Computed values

## wurtzite GaN (P63mc), F on N's site next to F on N's site, charge +1, spin 1/2, about C1 symmetry, nucleus: N with 4 Ga at 1.94 to 1.95 Å, 1.95 Å from the atom with the most spin
PBEsol on HSE06 geometries results
remark: this charge is never the stable one
¹⁴N isotropic hyperfine coupling constant: 26.8 MHz
dipolar hyperfine coupling T of ¹⁴N (A∥ = A_iso + 2T): 2.97 MHz
spin density integrated over the atom's Voronoi cell: 0.069 electrons